Calculated properties

Q: What does LDA give for the (100) surface of NbAuAl (I4mm) (8.9 Å film)?
A: The density of states within about 0.2 eV of the Fermi level is 0.590 states/eV per atom.